Formula  System  Theory  Remark  Result
4H-silicon carbide  iron interstitial defect, 4H phase, in the -2 charge state  GGA-PBEsol  from a small supercell, whose images affect the defect strongly  shortest Fe–C distance around Fe (×3) 2.00 angstrom; Fe–C stretching force constant for the 3 nearest C neighbors 10.8 eV/Å²; separation between iron and its 4th closest neighboring carbon atom 2.02 angstrom; Fe–C stretching force constant for the 4th nearest C atom 10.6 eV/Å²; shortest Fe–Si distance around Fe (×6) 2.21 angstrom; Fe–Si stretching force constant for the 6 nearest Si neighbors 5.9 eV/Å²
Ru(tmm)(CO)3 adsorbed on Ru(0001) precovered with 5.0 O per nm²  1.59 nm² cell, tmm: trimethylenemethane  optB88-vdW//rev-vdW-DF2  the same calculation in rev-vdW-DF2 missed its lab check on clean surfaces; an adsorbed state may be short-lived  shift in adsorption energy vs. the clean surface (positive if weaker) 0.84 eV
single adsorbed Cu atom on Cu(100) surface-alloyed with Mn to 25% of the top layer  -  RPBE  not checked against measurements; the added element's arrangement is assumed  lowest-barrier direction's hop activation energy 0.475 eV; Ea for exchange with a surface atom 0.802 eV
amorphous AlOF  reaction Al* + 3 F* + 3 HNMe2(g) → Al vacancy + Al(NMe2)3(g) + 3 HF(g) at a top Al atom (originally bonded to 4 F and 2 O), reconstructed surface, 1.39 nm² cell  r²SCAN+rVV10  this method missed its lab check on which materials etch; one site of one small amorphous model  ΔE_overall per atom removed 8.76 eV
bare monoclinic-phase HfO2 (-111) substrate  surface Hf atom (bonded to 6 O, and to Xe of the adsorbate; 1.2 Å below the adsorbate-free surface's top heavy atom) beside reacted XeF2 (split into Xe (on Hf) and 2 × F (on Hf)), surface concentration Γ = 0.76 nm⁻²  HSE06 ΔSCF on r²SCAN+rVV10 geometries  its lab check passed, but had no case like this; its calibration, in a metal, may not carry over; other products may be lower; less sure for a transition metal in a compound  EB(Hf 4f7/2) (adsorbate-free surface E_vac = 0, calibrated to one experimental line) 21.76 eV
capacitor at V = 0 (film: wurtzite AlN (0001), both electrodes: IrO2 (100) with O termination)  8 cation layers, rutile IrO2 strained to match the film, single-domain state  r²SCAN+rVV10  not checked against measurements; an electrode reconstructed; an interface reacted  out-of-plane polarization at the film center normalized to the bulk value 99 %
OH-terminated α-cristobalite SiO2(101) bearing 4.9 single Si–OH groups per square nanometer  Si atom (in a molecule with no bond to the surface; bonded to 4 O) of intact adsorbed Si(OEt)4, surface concentration Γ = 0.61 nm⁻²  r²SCAN+rVV10  -  distance from Si to its nearest bonded O neighbour 1.62 angstrom; longest Si-O bond distance 1.63 angstrom; perpendicular height above the outermost heavy atom of the adsorbate-free substrate 2.0 angstrom
gas-phase dissociation Ru(allyl)Cl(CO)2 → RuCl(CO)2 + allyl  -  B2GP-PLYP-D3(BJ)//ωB97X-D3(BJ)  not checked against measurements  BDE(0 K) 2.52 eV